First-principles data

r2SCAN with semicore states predicts that an In atom (bonded to 6 O at 2.13 to 2.36 Å) in amorphous In-Zn oxide (In:Zn = 1:3) (defect-free, quenched sample 7) (remark: such values missed their lab check, which had only other elements; a learned potential made the glass) has a ¹¹⁵In quadrupolar coupling constant C_Q of -114 MHz.
r2SCAN predicts that an O atom (bonded to 3 In; 2.69 Å from the defect) at an O vacancy (charge 0; the missing O was bonded to 3 In and 1 Ga; nearest metals Ga at 1.6 Å, In at 1.8 Å, In at 2.6 Å, In at 2.7 Å and Ga at 3.2 Å) in amorphous In-Ga-Zn-O (In:Ga:Zn = 1:4:1) (remark: not checked against measurements; a learned potential made the glass; with the core hole its sign may differ) has an initial-state chemical shift of the O 1s binding energy from its mean in the defect-free film of -0.55 eV and a change in the atom's initial-state O 1s binding energy on introducing the defect of 0.15 eV.